When the reaction Ru(tmm)(CO)3 → C7H5O3Ru* + H* (by C-H scission; Ru(tmm)(CO)3 = tricarbonyl(trimethylenemethane)ruthenium) at a full inhibitor layer of trimethoxy(propyl)silane (bound by Si(nPr)(OMe)3 → SiC6H15O3* + ½ H2; 1.9 per nm²) on bare Ru(0001) (1.57 nm² cell, gas at 10 Pa) is calculated with transition-state theory on r²SCAN+rVV10 (remark: not checked against measurements; an unconfirmed saddle; assumes that the H is carried off; the inhibitors move aside, over an unknown barrier; with estimated vibrations), the log10 of the net rate per site in s⁻¹, ignoring competing reactions (150 °C) is -2.2, the log10 of the net rate per site in s⁻¹, ignoring competing reactions (250 °C) is -2.0 and the log10 of the net rate per site in s⁻¹, ignoring competing reactions (350 °C) is -1.8.

We ran DFT (r2SCAN) on orthorhombic LiLaGe2 [Pnma] (r2SCAN structure, axes b < a < c) and found that its mean Fermi velocity is 3.96 ×10⁵ m/s.

We ran ωB97X-D3(BJ) on the vapor-phase conversion of AlH(CH3)2 and Zn(C2H5)2 into AlH(C2H5)(CH3) and Zn(C2H5)(CH3) by exchange of ligands and found that its reaction entropy at 298 K and 1 bar is 9.4 J/(mol K) and its zero-point contribution to the reaction enthalpy is 0.2 kJ/mol.

We ran HSE06 (partly with r²SCAN force constants) + T-matrix and Boltzmann transport on a Sb-on-Zn substitution in rhombohedral ZnInGaO4 (IGZO) [R3m] (ordered model, charge +1, no free-carrier scattering, 1e20 defects/cm³) (remark: the same calculation in r2SCAN missed its lab check on dopants that give free carriers; the defect's scattering is probably a little low; the real, disordered material conducts heat much less well) and found that its mean phonon-defect scattering rate (0.5 THz) is 0.65 ns⁻¹, its mean phonon-defect scattering rate (1 THz) is 22 ns⁻¹, its mean phonon-defect scattering rate (1.5 THz) is 350 ns⁻¹, its mean phonon-defect scattering rate (2 THz) is 150 ns⁻¹, its mean phonon-defect scattering rate (3 THz) is 62 ns⁻¹ and its mean phonon-defect scattering rate (4 THz) is 71 ns⁻¹.

When an O atom (neighbours Ga at 1.99 Å (which has 4 O), In at 2.06 Å (5 O), In at 2.18 Å (6 O), In at 2.22 Å (7 O); 2.48 Å from the defect) at interstitial H (charge -1; as H on metal; nearest metals Ga at 1.7 Å, In at 2.0 Å, In at 2.7 Å, Ga at 3.0 Å and In at 3.6 Å) in In-Ga-O in the amorphous phase (In:Ga at. ratio 1:1) is calculated with HSE06 on r²SCAN geometries (remark: such values missed their lab check; a learned potential made the glass; usually not the lowest form at this charge), the quadrupole coupling C_Q of ¹⁷O is -2.47 MHz and the field-gradient asymmetry η is 0.78.

We ran rev-vdW-DF2 on r²SCAN+rVV10 geometries on one H2 molecule in densified amorphous SiO2 (at one cell's lowest site, centred 2.64 Å from the nearest atom of the undisturbed glass, closest contact H to O 2.47 Å) (remark: not checked against measurements; the glass is a bond-switching model) and found that its solution energy (from the free gas, negative if bound) is -0.02 eV.

When wz-Al0.67Sc0.33N with a cation-site Y concentration of 16.7% (stress-free, one quasi-random Al24Sc16Y8N48 cell, single domain) is calculated with r²SCAN+rVV10 (remark: this method missed its lab check), the piezoelectric constant d33 is 41.2 pm/V, the piezoelectric constant d31 is -15.3 pm/V, the piezoelectric constant d15 is -2.5 pm/V and the piezoelectric constant d33,f of a clamped film (along c) is 17.50 pm/V.

When an O vacancy close to the interface of a HfO2/SiO2 gate stack on Si0.75Ge0.25(001) biaxially strained to match Si (0.7 Å into the amorphous SiO2 from interface 1, the upper (001) face of Si0.75Ge0.25 against SiO2, total charge 0, reaction: Si-Si + H2 → Si-H + H-Si) is calculated with hybrid DFT (HSE06) (remark: one path at one site in one model; not checked against measurements), the energy of the transition state relative to the neutral site alone and H2 in the gas is 1.66 eV and the energy of the final state relative to the neutral site alone and H2 in the gas is -0.75 eV.

When Pd on Si's site in beta-Si3N4 [P63/m] (net spin 2 μB at charge 0 and 3 μB at charge -1) is calculated with hybrid DFT (HSE06) (remark: the spin is unsure; a lower electronic state was found; such values missed their lab check), the relaxation energy (charge 0, from the geometry of charge -1) is 0.64 eV, the Huang Rhys factor (charge 0, from the geometry of charge -1) is 15, the effective phonon energy (charge 0, along the 0/-1 configuration coordinate) is 31 meV, the relaxation energy (charge -1, from the geometry of charge 0) is 0.80 eV, the Huang Rhys factor (charge -1, from the geometry of charge 0) is 19 and the effective phonon energy (charge -1, along the 0/-1 configuration coordinate) is 34 meV.

We ran HSE06 on HSE06+D3(BJ) geometries on an O atom (bonded to 1 H at 0.96 Å and 1 Al at 1.76 Å with an angle of 114°; 1.1 Å into the amorphous Al2O3 from the interface) in a stack of monolayer WSe2 capped with amorphous Al2O3 (remark: one small model of the interface) and found that its intrinsic-atomic-orbital (IAO) charge of O (ground state) is -0.87 e.

We ran r²SCAN+rVV10 on atomic Cl adsorbed on 4H-SiC(0001), with one H on each top Si atom (coverage 1.02 per nm²) (remark: at best metastable, as a reacted form is lower in r2SCAN+rVV10; a bond of the surface opens) and found that its deformation energy of the surface is 3.59 eV, its interaction energy of the deformed adsorbate and surface is -3.58 eV, its nonlocal dispersion term of the adsorption energy is -0.15 eV, its zero-point energy change on adsorption is 0.04 eV and its highest harmonic wavenumber of the adsorbate is 551 cm-1.

When a single Ag adatom on bare wurtzite ZnO(10-10) (unreacted with the surface) is calculated with r²SCAN+rVV10 (remark: this method missed its lab check), the binding energy against the free atom (positive if bound) is 1.36 eV.

When the first transition state in the aqueous cleavage of the Ge-O bond of Ge(OH)3-OGe(OH)3 (a cluster model of GeO2) by HO2⁻ (keeping its O-O bond) (3 further explicit waters, etchant at 1 mol/L, associative path; at this point: Ge-O forms and H transfer) is calculated with ωB97M-V/SMD//B3LYP-D4, the Ge-O Wiberg bond order (bond to the leaving group) is 0.73, the intrinsic atomic orbital charge on the central Ge is 1.72 e, the intrinsic atomic orbital charge on the leaving O is -0.95 e and the Ge-O Wiberg bond order (forming bond) is 0.24.

When the (111) CTB in cubic AlSb (aluminium antimonide) [F-43m] (a rotation twin, with 10×10²⁰ free electrons per cm³) is calculated with LDA on r²SCAN geometries (remark: not checked against measurements), the fault energy is 7.3 mJ/m².

We ran PBE0-D3(BJ) on the gas-phase reaction Zr(NMe2)(OiPr)3 → Zr(NMe2)(OiPr)2 + OiPr and found that its Zr-O distance to the leaving ligand in the reactant is 1.939 Å, its total Wiberg-Mayer bond order to the leaving ligand is 0.94, its relaxed force constant of the bond that breaks is 320 N/m, its Bader charge on the leaving ligand in the reactant is -0.66 e and its electronic dissociation energy to unrelaxed fragments is 506 kJ/mol.

When Co(CO)2(a) → Co(CO)(a) + CO(a), CoSi(100), Co/Si termination is calculated with harmonic transition-state theory on r²SCAN+rVV10//rev-vdW-DF2 (remark: the same calculation in rev-vdW-DF2 missed its lab check on barriers; the energy of spin polarization is rev-vdW-DF2's; no saddle was found on the path; the slab's lower magnetic state isn't used), the log10 of the forward rate constant in s⁻¹ (200 °C) is 9.5, the log10 of the forward rate constant in s⁻¹ (300 °C) is 10.2, the log10 of the forward rate constant in s⁻¹ (400 °C) is 10.8 and the log10 of the backward rate constant in s⁻¹ (300 °C, per site at unit coverages) is 10.4.

We ran a collision-limit estimate on CCSD(T)//PBE0-D3(BJ) on the gas-phase reaction SnH3Cl → SnH2Cl + H (remark: not checked against measurements) and found that its log10 of an upper bound on the high-pressure rate constant in s⁻¹ (200 °C) is -17.5, its log10 of an upper bound on the high-pressure rate constant in s⁻¹ (300 °C) is -11.5 and its log10 of an upper bound on the high-pressure rate constant in s⁻¹ (400 °C) is -7.2.

When a Si atom (bonded to 1 H at 1.48 Å and 3 Si at 2.34 to 2.35 Å; 0.7 Å into the Si0.75Ge0.25 from the interface) in a stack of SiO2 on Si0.75Ge0.25(110) pseudomorphic to Si is calculated with PBEsol ΔSCF on HSE06 geometries (remark: atoms' shifts narrowly missed their lab check; one small model of the interface; the frozen core made Si's shifts 12% too large in test molecules), the core-level Si 2p binding-energy shift (relative to the mean line inside the Si0.75Ge0.25) is -0.20 eV, the initial-state part of the Si 2p shift (relative to the mean line inside the Si0.75Ge0.25) is -0.54 eV and the final-state (screening) part of the Si 2p shift (relative to the mean line inside the Si0.75Ge0.25) is 0.34 eV.

When isolated Ta atom on a suspended pristine GaSe monolayer is calculated with HSE06+rVV10 on r²SCAN+rVV10 geometries (remark: the same calculation in r2SCAN+rVV10 missed its lab check; a lower state that displaces an atom of the sheet isn't counted), the binding energy (at its deepest site, against the free atom, positive if bound) is 4.52 eV.

When the reaction Ni(acac)* → Ni(CH3C(O)CHC(CH2)O)* + H* on Ni(111) (acac: acetylacetonate) is calculated with harmonic transition-state theory on r²SCAN+rVV10//rev-vdW-DF2 (remark: the same calculation in rev-vdW-DF2 missed its lab check on barriers), the log10 of the forward rate constant in s⁻¹ (200 °C) is 9.8, the log10 of the forward rate constant in s⁻¹ (300 °C) is 10.2, the log10 of the forward rate constant in s⁻¹ (400 °C) is 10.5 and the log10 of the backward rate constant in s⁻¹ (300 °C, per site at unit coverages) is 6.7.

When 5-layer MoS2 with AbA BaB AcA CbC BcB stacking (sites lettered from the bottom, anions in capitals) is calculated with optB86b-vdW (remark: not checked against measurements), the spacing between the facing atomic planes of layers 1 and 2 (from the bottom) is 3.060 Å, the spacing between the facing atomic planes of layers 2 and 3 (from the bottom) is 3.038 Å, the spacing between the facing atomic planes of layers 3 and 4 (from the bottom) is 3.037 Å and the spacing between the facing atomic planes of layers 4 and 5 (from the bottom) is 3.059 Å.

When an N atom (bonded to 2 C, and to Ge of the surface) of intact adsorbed pyridine on clean Ge(100)-p(2×2) with buckled dimers (coverage 0.78 per nm²) is calculated with PBEsol ΔSCF on r²SCAN+rVV10 geometries (remark: not checked against measurements; less sure, as electrons probably drifted into a level that the hole pulls down), the core-level N 1s binding-energy shift (relative to N bonded to 2 C in gaseous pyridine) is 0.33 eV.

We ran LAK on r²SCAN geometries on an O atom (neighbours Zn at 2.01 Å (which has 4 O), Zn at 2.03 Å (4 O), Zn at 2.03 Å (4 O), Zn at 2.04 Å (4 O); 1.97 Å from the defect) at an O vacancy (charge +1; the missing O was bonded to 4 Zn; nearest metals Zn at 1.8 Å, Zn at 1.9 Å, Zn at 2.0 Å, Zn at 3.0 Å and Zn at 3.3 Å) in amorphous In-Ga-Zn-O (In:Ga:Zn = 1:1:4) (remark: not checked against measurements; a learned potential made the glass; it may ionize in a larger cell; this form is never the stable one in HSE06) and found that its isotropic ¹⁷O hyperfine coupling is -51.4 MHz, its principal ¹⁷O hyperfine value (smallest in size) is -46.5 MHz, its principal ¹⁷O hyperfine value (middle in size) is -46.8 MHz and its principal ¹⁷O hyperfine value (largest in size) is -60.7 MHz.

When an In atom (bonded to 4 O; 3.42 Å from the defect) at interstitial H (charge -1; as H on metal; nearest metals Zn at 1.9 Å, In at 2.0 Å, In at 2.2 Å, Zn at 3.2 Å and Ga at 3.3 Å) in amorphous In-Ga-Zn-O (In:Ga:Zn = 5:1:6) is calculated with DFT (r2SCAN) (remark: not checked against measurements; a learned potential made the glass; usually not the lowest form at this charge; without the cell's charged background, about 0.2 eV higher per unit of positive charge; with the core hole its sign may differ), the initial-state In 1s binding-energy shift (relative to its element's mean in the defect-free film) is -0.10 eV and the initial-state In 1s binding-energy shift (relative to the same atom without the defect) is -0.07 eV.

When a single Ni dopant replacing a host atom 2.2 Å under the W(110) surface is calculated with rev-vdW-DF2, the height of Ni above the clean surface's top atoms is -2.31 Å, the displacement of Ni from the lattice site is 0.14 Å, the distance from Ni to the nearest W is 2.65 Å, the Bader charge of Ni is -0.30 e and the largest displacement of a host atom is 0.09 Å.

We ran DFT-PBEsol on gadolinium and niobium co-doped tetragonal-phase Hf0.5Zr0.5O2 (P42/nmc), at 12.5% and 12.5% of cation sites, respectively (stress-free, one quasi-random Hf12Zr12Gd4Nb4O64 cell) (remark: not checked against measurements) and found that its mean optical permittivity is 5.43.

When an In atom (bonded to 5 O; to 6 O without the defect; 2.58 Å from the defect) at an O vacancy holding two H (charge +2; as one H on metal and a hydroxyl; the missing O was bonded to 4 In; nearest metals In at 2.1 Å, In at 2.5 Å, In at 2.8 Å, In at 2.9 Å and In at 3.5 Å) in amorphous In2O3 is calculated with HSE06 on r²SCAN geometries (remark: such values missed their lab check, which had only other elements; a learned potential made the glass), the quadrupole coupling C_Q of ¹¹⁵In is 123 MHz.

When H loss from CH3CHCH* to give CH2CHCH* and H* on the Si-terminated (10-11) facet of hexagonal-phase MoSi2 is calculated with harmonic transition-state theory on r²SCAN+rVV10//rev-vdW-DF2 (remark: the same calculation in rev-vdW-DF2 missed its lab check on barriers), the log10 of the forward rate constant in s⁻¹ (200 °C) is 0.4, the log10 of the forward rate constant in s⁻¹ (300 °C) is 2.5, the log10 of the forward rate constant in s⁻¹ (400 °C) is 4.1 and the log10 of the backward rate constant in s⁻¹ (300 °C, per site at unit coverages) is 1.0.

We ran r²SCAN+rVV10 on one Ar atom in amorphous GeS2 (at one cell's bottleneck, centred 2.53 Å from the nearest atom of the undisturbed glass, closest contact Ar to S 3.02 Å) (remark: a learned potential made the glass; the top is approximate, as no saddle converged) and found that its length of the hop over the barrier is 4.4 Å, its largest net move of an atom of the glass in the hop over the barrier is 1.0 Å, its barrier of that single hop from its shallower side (at coarser settings) is 0.22 eV and its barrier of that single hop from its deeper side (at coarser settings) is 0.35 eV.

We ran DFT (r2SCAN) on a Ga atom (with a share of the trapped electrons; neighbours O at 1.86, 1.88 and 1.93 Å; nearest metal Ga at 2.45 Å; 1.53 Å from the defect) at an O vacancy (charge 0; the missing O was bonded to 3 Ga; nearest metals Ga at 1.5 Å, Ga at 1.9 Å, Ga at 2.5 Å, Ga at 3.1 Å and Ga at 3.5 Å) in Ga-Zn-O in the amorphous phase (Ga:Zn at. ratio 5:1) (remark: such values missed their lab check; a learned potential made the glass; the sign means little, as η is near 1) and found that its quadrupole coupling C_Q of ⁷¹Ga is 16.9 MHz and its field-gradient asymmetry η is 0.90.

When the gas-phase dissociative ionization e⁻ + HfF4(NMe3) → HfF3(NMe3) + F⁺ + 2 e⁻ is calculated with r²SCAN-D4//ωB97X-D3(BJ) (remark: not checked against measurements), the thermochemical threshold energy at 0 K is 24.53 eV.

When a substitutional Cu atom in diamond cubic elemental silicon is calculated with DD-RSH-CAM (remark: this method missed its lab check on levels), the emission width at 300 K (hole capture at charge -1) is 0.24 eV.